DFT results

1. In3GaSb4 (indium gallium antimonide) (space group R3m, No. 160): WC N(E) within ~0.2 eV of EF 0.042 states/eV per atom
2. Ni: PBE N(E) within ~0.2 eV of EF 1.662 states/eV per atom, average band velocity magnitude at EF 2.833 10⁵ m/s, spin polarization near EF -78.80 %, Hill shear modulus 97.66 GPa, VRH-averaged elastic modulus E 252.5 GPa, elastic tensor component C11 284.0 GPa; vs experiment: shear modulus = 76 GPa (fcc), Young's modulus = 215 GPa (purity above 98%), C11 = 250 GPa (single crystal, 298 K, demagnetised)
3. RbC8 (rubidium carbide) (space group P6/mmm, No. 191), -1% biaxial strain in the (0001) plane: PBEsol N(E) within ~0.2 eV of EF 0.235 states/eV per atom, direction-averaged in-plane stress σip (positive for tension) -6.815 GPa
4. TiNb2MoN4 (titanium niobium molybdenum nitride) (space group P-3m1, No. 164): SCAN N(E) within ~0.2 eV of EF 0.381 states/eV per atom
5. LaCuAl3 intermetallic (space group I4mm, No. 107), on the lattice of LaAuAl3: PBE N(E) within ~0.2 eV of EF 0.306 states/eV per atom
6. HgIn intermetallic (space group R-3m, No. 166), -2.4% biaxial strain in the (0001) plane: LDA+SOC N(E) within ~0.2 eV of EF 0.399 states/eV per atom, average band velocity magnitude at EF 12.61 10⁵ m/s
7. Ti4C3N (space group Pm-3m, No. 221): r2SCAN N(E) within ~0.2 eV of EF 0.203 states/eV per atom, Hill shear modulus 207.2 GPa, VRH-averaged elastic modulus E 496.6 GPa, elastic tensor component C11 552.9 GPa, elastic tensor component C12 135.1 GPa, elastic tensor component C44 206.1 GPa
8. MoReS4 (molybdenum rhenium sulfide) (space group Cm, No. 8): LDA (VWN) N(E) within ~0.2 eV of EF 0.438 states/eV per atom
9. Ti (space group P6/mmm): LDA N(E) within ~0.2 eV of EF 0.975 states/eV per atom
10. TaVN2 (tantalum vanadium nitride) (space group P-6m2, No. 187), -1% biaxial strain in the (0001) plane: r2SCAN N(E) within ~0.2 eV of EF 0.056 states/eV per atom, E_strain 4.932 meV atom⁻¹, direction-averaged in-plane stress σip (positive for tension) -8.077 GPa
11. SnZnS2 (tin zinc sulfide) (space group P4/mmm, No. 123): PBEsol N(E) within ~0.2 eV of EF 0.224 states/eV per atom
12. Sc4YN5 (scandium yttrium nitride) (space group I4/mmm, No. 139), +1% uniaxial strain along [001]: PBE N(E) within ~0.2 eV of EF 0.023 states/eV per atom, E_strain 1.178 meV atom⁻¹, uniaxial stress σ (positive in tension) 2.991 GPa
13. TiS2 (space group P-3m1), +3% biaxial strain in the (0001) plane, other dimensions held: GFN1-xTB (tight binding) (remark: doubtful: it relaxed to a cell whose proportions differ from the given one's by over 8%) N(E) within ~0.2 eV of EF 0.436 states/eV per atom, average band velocity magnitude at EF 0.960 10⁵ m/s, E_strain 13.32 meV atom⁻¹, direction-averaged in-plane stress σip (positive for tension) 3.663 GPa
14. AuCd3 intermetallic (space group Pm-3m, No. 221): PBEsol N(E) within ~0.2 eV of EF 0.288 states/eV per atom, average band velocity magnitude at EF 13.27 10⁵ m/s, Hill shear modulus 12.93 GPa, VRH-averaged elastic modulus E 36.99 GPa, elastic tensor component C11 111.3 GPa, elastic tensor component C12 77.97 GPa
15. Pt2Pd2GeSi3 (space group Pm), at 5 GPa: PBEsol N(E) within ~0.2 eV of EF 0.237 states/eV per atom
16. CoSi (cobalt silicide) (space group P63/mmc, No. 194): PBE N(E) within ~0.2 eV of EF 0.494 states/eV per atom, average band velocity magnitude at EF 5.412 10⁵ m/s
17. Nb2Ta2C3Si (space group R3m, No. 160), +1.5% uniaxial strain along [0001]: r2SCAN N(E) within ~0.2 eV of EF 0.482 states/eV per atom
18. fcc Ir (space group Fm-3m): r2SCAN N(E) within ~0.2 eV of EF 0.887 states/eV per atom, average band velocity magnitude at EF 8.043 10⁵ m/s
19. LiCd intermetallic (space group P-6m2, No. 187): r2SCAN N(E) within ~0.2 eV of EF 0.392 states/eV per atom, average band velocity magnitude at EF 10.11 10⁵ m/s
20. NbSiC2 (space group P63mc): revPBE N(E) within ~0.2 eV of EF 0.419 states/eV per atom
21. NbCo3 (space group Pm-3m), on the lattice of NbRu3: LDA N(E) within ~0.2 eV of EF 1.111 states/eV per atom, average band velocity magnitude at EF 2.005 10⁵ m/s, spin polarization near EF -83.02 %, highest spin moment of any atom 0.781 μ_B
22. Hf2Mo3N5 (hafnium molybdenum nitride) (space group I4/mmm, No. 139): PBEsol N(E) within ~0.2 eV of EF 0.463 states/eV per atom
23. Mn3Ir intermetallic (space group P63/mmc, No. 194): PBEsol N(E) within ~0.2 eV of EF 1.069 states/eV per atom
24. RhPtGa2 intermetallic (space group P4/mmm, No. 123): PBEsol N(E) within ~0.2 eV of EF 0.441 states/eV per atom, average band velocity magnitude at EF 5.561 10⁵ m/s, directionally averaged bare plasma frequency 5.872 eV, basal-plane Drude plasma energy ħω_p 6.572 eV, ωp ∥ c 4.133 eV, ⟨ρλ⟩ (orientational average) 9.847 10⁻¹⁶ Ω m²